Simulation summary

PBE0-D3(BJ)//ωB97X-D3(BJ) predicts that dissociative electron attachment to gas-phase FSO₃H giving HOSFO⁻ (a weakly bound complex of fragments) + O (parent molecule: fluorosulfonic acid) (remark: not checked against measurements) has a 0 K thermochemical threshold energy of 2.15 eV. rev-vdW-DF2 predicts that solid Al(iPr-amd)2Cl (hypothetical molecular crystal, C2/c, primitive cell containing 2 f.u., structure prototype: the Ga analog) has an Al-Cl bond length (avg.) of 2.198 Å, an Al-N bond length (avg.) of 1.982 Å, a minimum intermolecular Cl–H distance of 2.78 Å, a shortest intermolecular hydrogen–hydrogen contact distance of 2.20 Å, a shortest intermolecular carbon–carbon contact distance of 3.34 Å and a minimum intermolecular Al–C distance of 4.36 Å.